First-principles data

Formula & Symmetry & Case & Functional & Remark & Result \\
\hline
In2Sb2Se3Te3 & P1 & - & HSE06+D3(BJ) & - & electronic DOS in a window of about ±0.4 eV centered on the Fermi energy 0.205 states/eV per atom \\
B33 HfPt & #63 & neutral Pt vacancy defect, supercell size: 24 atoms & r²SCAN & - & electronic DOS in a window of about ±0.4 eV centered on the Fermi energy 0.530 states/eV per atom \\
BaLaAlS₄ & #11 & Zr incorporated on the La sublattice, site fraction 1/4 & PBEsol & doubtful & net spin magnetization integrated over the cell 0.556 Bohr magnetons; largest local magnetic moment (spin contribution) 0.251 Bohr magnetons \\
A15 Mo₃Pt & #223 & Pb incorporated on the Pt sublattice, site fraction 1/8 & r²SCAN+SOC & - & energy of substitution 2.08 eV \\
(10-10)-oriented RhIn₂ surface & #189 & film 12.8 angstroms in thickness & PET-OMAD-S (machine-learned potential) & - & γ_surf 1.04 J/m² \\
SnSb₃ & #25 & neutral Sn vacancy defect, supercell size: 32 atoms & r²SCAN & - & electronic DOS in a window of about ±0.4 eV centered on the Fermi energy 0.368 states/eV per atom \\
SrCuNiP2 & I-4m2 & (100) surface, 12.0 Å film & LDA & doubtful: it includes the strain energy of another functional's geometry & γ_surf 1.23 J/m² \\
ordered Zr₀.₅Ti₀.₅Pd & - & (110) surface slab, thickness ≈ 13 Å, indices referred to the ordered cell, Ni substituted for the outermost Pd & HISS & - & work function 3.58 eV \\
Ag2CuSbTe4 & I-42m & (100) surface, 12.4 Å film & SevenNet-l3i5 (machine-learned potential) & - & γ_surf 0.26 J/m² \\
Y₄SbAsSe₂ & #10 & Ga incorporated on the As sublattice, site fraction 1/4 & LDA & - & electronic DOS in a window of about ±0.4 eV centered on the Fermi energy 0.334 states/eV per atom \\
Na2Al2SSe3 & C2 & Sb substituting for S, 1 in 6 & r²SCAN & - & net spin magnetization integrated over the cell 1 Bohr magnetons; largest local magnetic moment (spin contribution) 0.353 Bohr magnetons \\
(100)-oriented ordered AgTe₀.₅S₀.₅ surface & #36 & film 11.1 angstroms in thickness & r²SCAN & - & ionization potential 5.00 eV \\
NbWMoCo₅ & #38 & neutral antisite Mo on the W sublattice, pure-element reservoirs, 32-atom supercell & MACE-MPA-0 (machine-learned potential) & - & energy of formation 0.03 eV \\
B19 WIr & Pmma & (001) surface, 9.6 Å film & LDA (VWN) & doubtful: it includes the strain energy of another functional's geometry & γ_surf 3.02 J/m² \\
Ca2Pt4SnSi3 & P-4m2 & neutral Ca vacancy, 30-atom cell & MVS & - & electronic DOS in a window of about ±0.4 eV centered on the Fermi energy 0.430 states/eV per atom \\
Y₂BiO₂ & #139 & Al incorporated on the Bi sublattice, site fraction 1/5 & r²SCAN & - & lattice constant a 3.843 Å; cell length c 13.70 Å; average nearest-neighbor distance at the 20-coordinate dopant site 3.754 Å; change in average atomic volume 0.287 % \\
Cd₂Hg₃Zn₃S₈ & #81 & Al incorporated on the Zn sublattice (site 1 of 2), site fraction 1/6 & HSE06 & - & calculated max. energy gap near EF 1.637 eV; calculated HOMO-LUMO energy gap ΔEHL 0.000 eV \\
ScPt₄In₃ & #12 & - & r²SCAN+SOC & doubtful: the cells may differ in a second way, such as a distortion that only some of them made, so their differences needn't come from the stated change & electronic DOS in a window of about ±0.4 eV centered on the Fermi energy 0.353 states/eV per atom \\
La₂AgP₂O & #12 & - & r²SCAN+SOC & - & calculated max. energy gap near EF 0.344 eV; calculated HOMO-LUMO energy gap ΔEHL 0.344 eV \\
(100)-oriented Pd₂CuAl surface & #139 & film 6.0 angstroms in thickness & PBEsol & - & γ_surf 1.81 J/m² \\
Au₂AsPO₈ & #5 & - & N12 & doubtful: it relaxed to a cell whose proportions differ from the given one's by over 8% & formation energy from the elements -1.03 eV atom⁻¹ \\
Pt2NiAl3 & R3m & Ga substituting for Al (site 2 of 3), 4.76% Ga & OFR2 & - & electronic DOS in a window of about ±0.4 eV centered on the Fermi energy 0.504 states/eV per atom \\
(100)-oriented SrPd₂Sb₂ surface & #129 & film 11.6 angstroms in thickness & HSE06 & doubtful: it includes the strain energy of another functional's geometry & γ_surf 0.72 J/m² \\
LaYPdCu & #216 & Li incorporated on the Cu sublattice, site fraction 1/8 & MACE-MPA-0 (machine-learned potential) & - & energy of substitution 0.36 eV \\